{"formula": "Os₂FrO₆", "sg": "Fd-3m", "xc": "r²SCAN", "one-dimensional rms displacement of Fr atoms at 298 K [Å]": 0.126, "one-dimensional rms displacement of Os atoms at 298 K [Å]": 0.054, "one-dimensional rms displacement of O atoms at 298 K [Å]": 0.086}
{"formula": "BeZnO₂", "sg": "I-42d", "xc": "r²SCAN", "one-dimensional rms displacement of Zn atoms at 298 K [Å]": 0.073, "one-dimensional rms displacement of Be atoms at 298 K [Å]": 0.071, "one-dimensional rms displacement of O atoms at 298 K [Å]": 0.067}
{"formula": "CoNa₄TeO₆", "sg": "P2/c", "xc": "r²SCAN+U", "one-dimensional rms displacement of Na atoms at 298 K [Å]": 0.109, "one-dimensional rms displacement of Co atoms at 298 K [Å]": 0.074, "one-dimensional rms displacement of Te atoms at 298 K [Å]": 0.060, "one-dimensional rms displacement of O atoms at 298 K [Å]": 0.079}
{"formula": "Co₂Na₃SbO₆", "sg": "C2/m", "xc": "r²SCAN+U", "one-dimensional rms displacement of Na atoms at 298 K [Å]": 0.095, "one-dimensional rms displacement of Co atoms at 298 K [Å]": 0.070, "one-dimensional rms displacement of Sb atoms at 298 K [Å]": 0.057, "one-dimensional rms displacement of O atoms at 298 K [Å]": 0.075}
{"formula": "RuNiSe₄", "sg": "P2₁/c", "xc": "r²SCAN", "one-dimensional rms displacement of Ni atoms at 298 K [Å]": 0.079, "one-dimensional rms displacement of Ru atoms at 298 K [Å]": 0.057, "one-dimensional rms displacement of Se atoms at 298 K [Å]": 0.066}
{"formula": "germanium-III", "xc": "r²SCAN", "one-dimensional rms displacement of Ge atoms at 298 K [Å]": 0.087}
{"formula": "TiAl2", "sg": "I41/amd", "xc": "r²SCAN", "one-dimensional rms displacement of Ti atoms at 298 K [Å]": 0.064, "one-dimensional rms displacement of Al atoms at 298 K [Å]": 0.072}
{"formula": "VAl₂MgO₆", "sg": "P1", "xc": "r²SCAN+U", "one-dimensional rms displacement of Mg atoms at 298 K [Å]": 0.067, "one-dimensional rms displacement of Al atoms at 298 K [Å]": 0.060, "one-dimensional rms displacement of V atoms at 298 K [Å]": 0.055, "one-dimensional rms displacement of O atoms at 298 K [Å]": 0.064}
{"formula": "Al₃Li₄Ge₃O₁₂Br sodalite", "xc": "r²SCAN", "one-dimensional rms displacement of Li atoms at 298 K [Å]": 0.123, "one-dimensional rms displacement of Al atoms at 298 K [Å]": 0.080, "one-dimensional rms displacement of Ge atoms at 298 K [Å]": 0.078, "one-dimensional rms displacement of O atoms at 298 K [Å]": 0.095, "one-dimensional rms displacement of Br atoms at 298 K [Å]": 0.141}
{"formula": "Li2Al2Si3O10·2H2O", "sg": "Fdd2", "xc": "r²SCAN", "one-dimensional rms displacement of Li atoms at 298 K [Å]": 0.156, "one-dimensional rms displacement of Al atoms at 298 K [Å]": 0.084, "one-dimensional rms displacement of H atoms at 298 K [Å]": 0.215, "one-dimensional rms displacement of Si atoms at 298 K [Å]": 0.083, "one-dimensional rms displacement of O atoms at 298 K [Å]": 0.120}
{"formula": "Sc6Sn2O", "sg": "P-3m1", "xc": "r²SCAN", "one-dimensional rms displacement of Sc atoms at 298 K [Å]": 0.084, "one-dimensional rms displacement of Sn atoms at 298 K [Å]": 0.079, "one-dimensional rms displacement of O atoms at 298 K [Å]": 0.083}
{"formula": "ordered Li₂Sr₀.₅Ca₀.₅SiO₄", "sg": "Pbcm", "xc": "r²SCAN", "one-dimensional rms displacement of Li atoms at 298 K [Å]": 0.098, "one-dimensional rms displacement of Sr atoms at 298 K [Å]": 0.087, "one-dimensional rms displacement of Ca atoms at 298 K [Å]": 0.079, "one-dimensional rms displacement of Si atoms at 298 K [Å]": 0.062, "one-dimensional rms displacement of O atoms at 298 K [Å]": 0.082}
{"formula": "dicopper tin trisulfide", "sg": "Cmc2₁", "xc": "r²SCAN", "one-dimensional rms displacement of Cu atoms at 298 K [Å]": 0.126, "one-dimensional rms displacement of Sn atoms at 298 K [Å]": 0.097, "one-dimensional rms displacement of S atoms at 298 K [Å]": 0.099}
{"formula": "ordered ZnSe₀.₂₅S₀.₇₅", "sg": "P-43m", "xc": "r²SCAN", "one-dimensional rms displacement of Zn atoms at 298 K [Å]": 0.104, "one-dimensional rms displacement of Se atoms at 298 K [Å]": 0.090, "one-dimensional rms displacement of S atoms at 298 K [Å]": 0.091}
{"formula": "AgGa5Se4S4", "sg": "P-42m", "xc": "r²SCAN", "one-dimensional rms displacement of Ag atoms at 298 K [Å]": 0.158, "one-dimensional rms displacement of Ga atoms at 298 K [Å]": 0.103, "one-dimensional rms displacement of Se atoms at 298 K [Å]": 0.111, "one-dimensional rms displacement of S atoms at 298 K [Å]": 0.099}
{"formula": "Bi2MgF12", "sg": "P-1", "xc": "r²SCAN+rVV10", "one-dimensional rms displacement of Bi atoms at 298 K [Å]": 0.099, "one-dimensional rms displacement of Mg atoms at 298 K [Å]": 0.105, "one-dimensional rms displacement of F atoms at 298 K [Å]": 0.133}
{"formula": "zinc manganite", "sg": "I4₁/amd", "xc": "r²SCAN+U", "one-dimensional rms displacement of Zn atoms at 298 K [Å]": 0.075, "one-dimensional rms displacement of Mn atoms at 298 K [Å]": 0.066, "one-dimensional rms displacement of O atoms at 298 K [Å]": 0.074}
{"formula": "V₂LuO₆", "sg": "P-1", "xc": "r²SCAN+U", "one-dimensional rms displacement of Lu atoms at 298 K [Å]": 0.071, "one-dimensional rms displacement of V atoms at 298 K [Å]": 0.063, "one-dimensional rms displacement of O atoms at 298 K [Å]": 0.084}
{"formula": "LaCoSi3", "sg": "I4mm", "xc": "r²SCAN", "one-dimensional rms displacement of La atoms at 298 K [Å]": 0.069, "one-dimensional rms displacement of Co atoms at 298 K [Å]": 0.064, "one-dimensional rms displacement of Si atoms at 298 K [Å]": 0.080}
{"formula": "beta-iron monoboride", "sg": "Pnma", "xc": "r²SCAN", "one-dimensional rms displacement of Fe atoms at 298 K [Å]": 0.056, "one-dimensional rms displacement of B atoms at 298 K [Å]": 0.064}
{"formula": "Y(SeO3)F", "sg": "P21/c", "xc": "r²SCAN", "one-dimensional rms displacement of Y atoms at 298 K [Å]": 0.074, "one-dimensional rms displacement of Se atoms at 298 K [Å]": 0.076, "one-dimensional rms displacement of O atoms at 298 K [Å]": 0.099, "one-dimensional rms displacement of F atoms at 298 K [Å]": 0.108}
{"formula": "Cu₃Ni", "sg": "Pm-3m", "xc": "r²SCAN", "one-dimensional rms displacement of Ni atoms at 298 K [Å]": 0.074, "one-dimensional rms displacement of Cu atoms at 298 K [Å]": 0.074}
{"formula": "Au₂SrP₄", "sg": "Fddd", "xc": "r²SCAN", "one-dimensional rms displacement of Sr atoms at 298 K [Å]": 0.147, "one-dimensional rms displacement of Au atoms at 298 K [Å]": 0.118, "one-dimensional rms displacement of P atoms at 298 K [Å]": 0.116}
{"formula": "TiRa₃S₅", "sg": "I4/mcm", "xc": "r²SCAN+rVV10", "one-dimensional rms displacement of Ra atoms at 298 K [Å]": 0.108, "one-dimensional rms displacement of Ti atoms at 298 K [Å]": 0.089, "one-dimensional rms displacement of S atoms at 298 K [Å]": 0.122}